Calculated properties

* Ta (space group Fm-3m): WC (remark: doubtful: it includes the strain energy of another functional's geometry) total energy with respect to the body-centered cubic phase 259.6 meV/atom
* Co₂RhFe₃ (space group Pmma), -0.8% uniaxial strain parallel to [001]: PBE magnetic moment per atom 2.19 μ_B/atom